DFT results

We ran PET-OMat-S (machine-learned potential) on Mn6WMo2Si3 (C2/m) and found that its Hill-averaged shear modulus GH is 119.3 GPa, its Hill-averaged Young's modulus is 310.6 GPa, its highest Gamma-point phonon wavenumber of the calculated cell is 346.0 cm⁻¹, its energy of mixing ΔE_mix (reference states: WMn2Si and MoMn2Si, both in space group P4/mmm) is 0.567 meV/atom, its ν (Hill average) is 0.302 and its polycrystalline longitudinal sound velocity is 6.837 km/s.
We ran HSE03 on a ZrS(100) slab (P4/nmm) (8.9 Å thick film) and found that its electronic density of states near the Fermi level (within about 0.2 eV) is 0.541 states/eV per atom.
We ran SCAN on Pt at the Ir position (PtIr) in Al6IrSi2 (P31m) (1/6 substitution) (remark: doubtful) and found that its electronic density of states near the Fermi level (within about 0.4 eV) is 0.255 states/eV per atom.
When Na at the Mg position (NaMg) in Pd3MgO6 (Cmmm) (1/4 substitution) is calculated with r2SCAN, the energy of substitution is 3.43 eV.
We ran PET-OMat-S (machine-learned potential) on a CoIrHfSc(110) slab (F-43m) (9.0 Å thick film) and found that its surface energy is 1.62 J/m².
We ran rev-vdW-DF2 on a neutral Ta vacancy (VTa) (site 3 of 3) in MoTa3As3P (Cm) (24-atom host supercell) and found that its electronic density of states near the Fermi level (within about 0.4 eV) is 0.368 states/eV per atom.
When a SnRhTe(001) slab (P21/c) (12.0 Å thick film) is calculated with HISS+SOC, the computed band-gap energy is 0.00 eV.
We ran r2SCAN on a HgCdMg2Se4(11-20) slab (P3m1) (4.3 Å thick film) and found that its ionisation energy is 6.18 eV.
We ran r2SCAN on Zn4MgS4Se (Imm2) and found that its formation energy is -1.09 eV atom⁻¹.
When the (100) surface of Ti3GaN (P4/mbm) (11.3 Å film) is calculated with SG4, the E_vac − EF is 2.57 eV.
When a W3Ta(010) slab (Immm) (9.0 Å thick film) is calculated with HSE06, the computed band-gap energy is 0.00 eV.
We ran HSE06 on the (100) surface of In3P2As (Pmn21) (10.5 Å film) and found that its conduction band minimum below the vacuum level is 3.87 eV.